First-principles data

crystal, symmetry, system, functional, remark, "lowest of the three principal elastic dipole components, charge +1, Fermi level pinned to the VBM (positive = lattice dilation) [eV]", "intermediate principal value of the force dipole tensor (elastic dipole, positive for dilation of the crystal) in the +1 charge state, E_F at the valence band top [eV]", "largest principal elastic dipole component, q = +1, Fermi level referenced to and set at the VBM (positive sign for lattice dilation) [eV]"
monoclinic hafnia, P2_1/c, "Cu_i-Sc_Hf complex, lowest formation energy configuration for each q", DFT-HSE06, the supercell may bias an open shell's anisotropy; not checked against measurements, 0.7, 6.8, 12.1